TM gives the (10-10) face of BaIrRh₂In₄ in No. 166 (d_slab = 6.5 Å) a density of states N(E) averaged over approximately EF ± 0.2 eV of 0.722 states/eV per atom.
GGA-PBEsol predicts that the (001) face of β-LiSn (d_slab = 10.7 Å) (remark: doubtful) has a density of states N(E) averaged over approximately EF ± 0.2 eV of 0.466 states/eV per atom.
HSE12s predicts that the (100) surface of Hf2RuAu6 in C2/m (12.0 Å film) has a density of states N(E) averaged over approximately EF ± 0.2 eV of 0.373 states/eV per atom.
r²SCAN predicts that the (010) face of BaIr₂Sn₂ in No. 70 (d_slab = 11.5 Å) has a density of states N(E) averaged over approximately EF ± 0.2 eV of 0.468 states/eV per atom.